{"formula": "ordered Sn0.5Ge0.25Si0.25", "sg": "R3m, No. 160", "case": "+3.6% biaxial strain in the (0001) plane, other dimensions held", "xc": "LDA", "E(ε) − E(0) [meV atom⁻¹]": 29.59, "average of the two in-plane principal stresses (tension taken as positive) [GPa]": 4.474}
{"formula": "intermetallic LaRhGa3", "sg": "I4mm, No. 107", "xc": "PET-OMat-S (machine-learned potential)", "lowest zone-center optical phonon frequency (negative if imaginary) [cm⁻¹]": 53.82}